DFT results

Task: estimate the TASK result for Al_{Pb} (site 2 of 3) in monoclinic Pb3Sn2HgTe6 (Pm, #6) (substitution level 1/6).
Answer: N(E) within ~0.4 eV of E_F 0.196 states/eV per atom

Q: What does r2SCAN+SOC give for a neutral Ga-on-Mg antisite in MgScIr4Ga2 (P4/mmm) (32-atom cell)?
A: The N(E) within ~0.4 eV of E_F is 0.160 states/eV per atom.

Task: estimate the HSE06 result for Al_{Fe} in cubic Sc2FePt (Fm-3m, #225) (substitution level 1/8).
Answer: N(E) within ~0.4 eV of E_F 0.435 states/eV per atom, spin polarization near the Fermi level -11.63 % and maximum atom-resolved spin moment 1.807 Bohr magnetons

Task: estimate the r2SCAN+D3(BJ) result for Ag_{Sn} in D019 Ti3Sn (P63/mmc, #194) (x_Ag = 25%) (remark: doubtful: the average over energy may be far from the value at the Fermi level itself, and can even change the other way).
Answer: N(E) within ~0.4 eV of E_F 1.058 states/eV per atom

Q: What does PBEsol give for VCu2Ni (I-4m2) (remark: doubtful: it relaxed to a cell whose proportions differ from the given one's by over 8%)?
A: The N(E) within ~0.4 eV of E_F is 0.991 states/eV per atom, the spin polarization near the Fermi level is 12.81 %, the maximum atom-resolved spin moment is 0.719 Bohr magnetons and the formation energy referenced to the I4/mmm phases of VNi3 and VCu3 is 32.60 meV atom⁻¹.

Q: What does HSE06 give for MgSc2Au4In (R-3m)?
A: The N(E) within ~0.4 eV of E_F is 0.388 states/eV per atom.

Task: estimate the PBEsol result for neutral Ni_{Pd} in monoclinic Hf2PdNiSi4 (Pm, #6) (supercell size: 32 atoms).
Answer: N(E) within ~0.4 eV of E_F 0.477 states/eV per atom

Task: estimate the PBEsol result for Li_{Ga} in tetragonal Zr5Co2Ga (I4/mcm, #140) (substitution level 1/4).
Answer: N(E) within ~0.4 eV of E_F 1.169 states/eV per atom

Task: estimate the optPBE-vdW result for Ni_{Co} (site 1 of 3) in rhombohedral Co6Pd (R-3m, #166) (x_Ni = 16.7%).
Answer: N(E) within ~0.4 eV of E_F 1.176 states/eV per atom, spin polarization near the Fermi level -67.99 %, net magnetic moment of the simulation cell (spin only) 9.185 Bohr magnetons and maximum atom-resolved spin moment 1.747 Bohr magnetons

Q: What does HSE03 give for neutral V_{C} (next to 2 Ta) in triclinic Y2Ta2C3 (P-1, #2) (supercell size: 35 atoms)?
A: The N(E) within ~0.4 eV of E_F is 0.412 states/eV per atom.

Q: What does HSE06 give for orthorhombic Ti2TaNbO8 (Immm, #71)?
A: The N(E) within ~0.4 eV of E_F is 0.120 states/eV per atom, the spin polarization near the Fermi level is 99.67 % and the maximum atom-resolved spin moment is 0.546 Bohr magnetons.

Q: What does r2SCAN+rVV10+SOC give for a neutral Ge vacancy in Ta5BGe3 (P63/mcm) (36-atom cell)?
A: The N(E) within ~0.4 eV of E_F is 0.378 states/eV per atom.